Computed values

[ωB97M-V/SMD//B3LYP-D4] second intermediate in the aqueous cleavage of the Si-O bond of Si(OSiH3)2(OCH3)-OSiH3 (a cluster model of SiO2) by water, 3 further explicit waters, in pure water, associative path; at this point: adduct: Si-O WBO (bond to leaving group) = 0.56, net atomic charge of the silicon centre from intrinsic atomic orbitals = 1.84 e, IAO partial charge of the leaving oxygen atom = -1.03 e
[ωB97M-V/SMD//B3LYP-D4] third transition state in the aqueous cleavage of the Si-O bond of SiH(OSiH3)2-OSiH3 (a cluster model of hydrogen silsesquioxane) by HF, 3 further explicit waters, etchant at 1 mol/L, associative path; at this point: Si-O breaks: Si-O WBO (bond to leaving group) = 0.22, net atomic charge of the silicon centre from intrinsic atomic orbitals = 1.69 e, IAO partial charge of the leaving oxygen atom = -0.87 e
[ωB97M-V/SMD//B3LYP-D4] first intermediate species in the splitting of the Si–O linkage of Si(OSiH₃)₂(OH)–OSiH₃ (a molecular cluster model of SiO₂) by NH₃ attack in water, 3 further explicit waters, etchant at 1 mol/L, associative path; at this point: adduct: Si-O WBO (bond to leaving group) = 0.67, net atomic charge of the silicon centre from intrinsic atomic orbitals = 1.84 e, IAO partial charge of the leaving oxygen atom = -1.02 e, new-bond Si–N Wiberg index = 0.41
[ωB97M-V/SMD//B3LYP-D4] the second intermediate in the aqueous cleavage of the Si-O bond of SiF3-OSi(OH)2F (a cluster model of SiO2) by HF, 3 further explicit waters, etchant at 1 mol/L, associative path; at this point: adduct: Si-O WBO (bond to leaving group) = 0.59, net atomic charge of the silicon centre from intrinsic atomic orbitals = 1.98 e, IAO partial charge of the leaving oxygen atom = -1.03 e
[ωB97M-V/SMD//B3LYP-D4] first transition state in the aqueous cleavage of the Si-O bond of SiF3-OSiH3 (a cluster model of SiO2) by HF with acetic acid, 3 further explicit waters, etchant at 1 mol/L, its parts already together, associative path; at this point: Si-F forms and H transfer: Si-O WBO (bond to leaving group) = 0.77, net atomic charge of the silicon centre from intrinsic atomic orbitals = 2.08 e, IAO partial charge of the leaving oxygen atom = -1.01 e, WBI(Si–F, forming) = 0.19
[ωB97M-V/SMD//B3LYP-D4] the third transition state in the aqueous cleavage of the Si-O bond of Si(OH)3-OH by HF with acetic acid, 3 further explicit waters, etchant at 1 mol/L, its parts already together, associative path; at this point: Si-O breaks: Si-O WBO (bond to leaving group) = 0.24, net atomic charge of the silicon centre from intrinsic atomic orbitals = 1.95 e, IAO partial charge of the leaving oxygen atom = -0.76 e
[ωB97M-V/SMD//B3LYP-D4] second intermediate in the aqueous cleavage of the Si-O bond of SiH(OSiH3)2-OSiH3 (a cluster model of hydrogen silsesquioxane) by acid hydrolysis with H3O⁺, 3 further explicit waters, etchant at 1 mol/L, associative path; at this point: adduct: Si-O WBO (bond to leaving group) = 0.35, net atomic charge of the silicon centre from intrinsic atomic orbitals = 1.64 e, IAO partial charge of the leaving oxygen atom = -0.84 e
[ωB97M-V/SMD//B3LYP-D4] transition state in the aqueous cleavage of the Si-O bond of Si(CH3)3-OSi(OH)3 (a cluster model of a silylated oxide or low-k film) by water (helped by NH3), 3 further explicit waters, etchant at 1 mol/L, direct path with no adduct; at this point: Si-O forms, Si-O breaks and H transfer: Si-O WBO (bond to leaving group) = 0.41, net atomic charge of the silicon centre from intrinsic atomic orbitals = 1.50 e, IAO partial charge of the leaving oxygen atom = -1.01 e, WBI(Si–O, forming) = 0.38
[ωB97M-V/SMD//B3LYP-D4] the second intermediate in the aqueous cleavage of the Si-O bond of Si(OH)3-OAl(OH)2(H2O) (a cluster model of a silicate of Al) by H3PO4, 3 further explicit waters, etchant at 1 mol/L, associative path; at this point: adduct: Si-O WBO (bond to leaving group) = 0.45, net atomic charge of the silicon centre from intrinsic atomic orbitals = 1.90 e, IAO partial charge of the leaving oxygen atom = -0.85 e
[ωB97M-V/SMD//B3LYP-D4] second transition state for hydrolysis of the Si–O bond in the SiO₂ cluster model Si(OSiH₃)(OH)F-OSiH₃ in water, 3 further explicit waters, in pure water, associative path; at this point: 3 H transfers: Si-O WBO (bond to leaving group) = 0.51, net atomic charge of the silicon centre from intrinsic atomic orbitals = 1.90 e, IAO partial charge of the leaving oxygen atom = -1.00 e
[ωB97M-V/SMD//B3LYP-D4] second intermediate in the aqueous cleavage of the Si-O bond of SiF3-OSiF3 (a cluster model of SiO2) by water, 3 further explicit waters, in pure water, associative path; at this point: adduct: Si-O WBO (bond to leaving group) = 0.61, net atomic charge of the silicon centre from intrinsic atomic orbitals = 2.02 e, IAO partial charge of the leaving oxygen atom = -1.02 e
[ωB97M-V/SMD//B3LYP-D4] the second transition state in the aqueous cleavage of the Si-O bond of Si(C3H7)(OH)2-OSiH3 (a cluster model of a low-k film or a silane's monolayer) by HF2⁻, 3 further explicit waters, etchant at 1 mol/L, associative path; at this point: Si-O breaks and H transfer: Si-O WBO (bond to leaving group) = 0.20, net atomic charge of the silicon centre from intrinsic atomic orbitals = 1.84 e, IAO partial charge of the leaving oxygen atom = -0.91 e
[ωB97M-V/SMD//B3LYP-D4] intermediate (INT) along the aqueous-phase pathway for Si–O bond breaking by F⁻ in the Si(OH)₃-OSiF₃ cluster model of SiO₂, 3 further explicit waters, etchant at 1 mol/L, associative path; at this point: adduct: Si-O WBO (bond to leaving group) = 0.49, net atomic charge of the silicon centre from intrinsic atomic orbitals = 1.92 e, IAO partial charge of the leaving oxygen atom = -1.04 e, new-bond Si–F Wiberg index = 0.48
[ωB97M-V/SMD//B3LYP-D4] third intermediate in the aqueous cleavage of the Si-O bond of Si(OSiH3)F2-OSiH3 (a cluster model of SiO2) by water (helped by H3PO4), 3 further explicit waters, etchant at 1 mol/L, associative path; at this point: adduct: Si-O WBO (bond to leaving group) = 0.42, net atomic charge of the silicon centre from intrinsic atomic orbitals = 1.97 e, IAO partial charge of the leaving oxygen atom = -0.87 e
[ωB97M-V/SMD//B3LYP-D4] third transition state in the aqueous cleavage of the Si-O bond of Si(OSiH3)2(OH)-OSiH3 (a cluster model of SiO2) by HF2⁻ with NH4⁺, 3 further explicit waters, etchant at 1 mol/L, its parts already together, associative path; at this point: Si-O breaks: Si-O WBO (bond to leaving group) = 0.22, net atomic charge of the silicon centre from intrinsic atomic orbitals = 1.93 e, IAO partial charge of the leaving oxygen atom = -0.88 e
[ωB97M-V/SMD//B3LYP-D4] the third intermediate in the aqueous cleavage of the Si-O bond of Si(OSiH3)3-OH (a cluster model of SiO2) by HF with HCl, 3 further explicit waters, etchant at 1 mol/L, its parts already together, associative path; at this point: adduct: Si-O WBO (bond to leaving group) = 0.59, net atomic charge of the silicon centre from intrinsic atomic orbitals = 1.94 e, IAO partial charge of the leaving oxygen atom = -0.73 e, new-bond Si–F Wiberg index = 0.52
[ωB97M-V/SMD//B3LYP-D4] first intermediate in the aqueous cleavage of the Si-O bond of SiF3-OAs(OH)2 (a cluster model of arsenic-doped oxide) by OH⁻, 3 further explicit waters, etchant at 1 mol/L, associative path; at this point: adduct: Si-O WBO (bond to leaving group) = 0.69, net atomic charge of the silicon centre from intrinsic atomic orbitals = 1.98 e, IAO partial charge of the leaving oxygen atom = -0.95 e
[ωB97M-V/SMD//B3LYP-D4] transition state 2 for aqueous-phase rupture of the Si–O bond by H₂O with NH₃ assistance in a Si(OH)₃-OSi(OH)₃ cluster representing SiO₂, 3 further explicit waters, etchant at 1 mol/L, associative path; at this point: Si-O breaks: Si-O WBO (bond to leaving group) = 0.22, net atomic charge of the silicon centre from intrinsic atomic orbitals = 1.90 e, IAO partial charge of the leaving oxygen atom = -1.06 e
[ωB97M-V/SMD//B3LYP-D4] first transition state in the aqueous cleavage of the Si-O bond of Si(OSi(OH)3)2(OH)-OSi(OH)3 (a cluster model of SiO2) by OH⁻, 3 further explicit waters, etchant at 1 mol/L, associative path; at this point: Si-O forms: Si-O WBO (bond to leaving group) = 0.69, net atomic charge of the silicon centre from intrinsic atomic orbitals = 1.91 e, IAO partial charge of the leaving oxygen atom = -1.02 e, WBI(Si–O, forming) = 0.22
[ωB97M-V/SMD//B3LYP-D4] aqueous Si(OH)3-OTi(OH)3, before any attack on the bond shown by the dash: Si-O WBO (bond to leaving group) = 0.74, net atomic charge of the silicon centre from intrinsic atomic orbitals = 1.95 e, IAO partial charge of the leaving oxygen atom = -0.91 e, HOMO energy = -11.263 eV, lowest unoccupied MO energy (orbital may be spatially diffuse) = 0.496 eV
[ωB97M-V/SMD//B3LYP-D4] third transition state for Si–O bond cleavage in SiF₃-OSi(OH)₃ (SiO₂ cluster model) by HF in water, 3 further explicit waters, etchant at 1 mol/L, associative path; at this point: H transfer: Si-O WBO (bond to leaving group) = 0.45, net atomic charge of the silicon centre from intrinsic atomic orbitals = 1.99 e, IAO partial charge of the leaving oxygen atom = -0.92 e
[ωB97M-V/SMD//B3LYP-D4] first transition state of Si-O bond breaking in the aqueous etching of SiO₂ by H₃PO₄ (modeled with the Si(OSiH₃)₂F-OSiH₃ cluster), 3 further explicit waters, etchant at 1 mol/L, associative path; at this point: Si-O forms: Si-O WBO (bond to leaving group) = 0.76, net atomic charge of the silicon centre from intrinsic atomic orbitals = 1.94 e, IAO partial charge of the leaving oxygen atom = -1.00 e, WBI(Si–O, forming) = 0.21
[ωB97M-V/SMD//B3LYP-D4] first transition state in the aqueous cleavage of the Si-O bond of SiH(OH)2-OSiH3 (a cluster model of hydrogen silsesquioxane) by F⁻, 3 further explicit waters, etchant at 1 mol/L, associative path; at this point: Si-F forms: Si-O WBO (bond to leaving group) = 0.64, net atomic charge of the silicon centre from intrinsic atomic orbitals = 1.66 e, IAO partial charge of the leaving oxygen atom = -1.04 e, WBI(Si–F, forming) = 0.19
[ωB97M-V/SMD//B3LYP-D4] aqueous-phase Si(CH₃)₃-OSiH₃, before any attack on the bond shown by the dash: Si-O WBO (bond to leaving group) = 0.70, net atomic charge of the silicon centre from intrinsic atomic orbitals = 1.59 e, IAO partial charge of the leaving oxygen atom = -1.01 e, HOMO energy = -10.222 eV, lowest unoccupied MO energy (orbital may be spatially diffuse) = 1.002 eV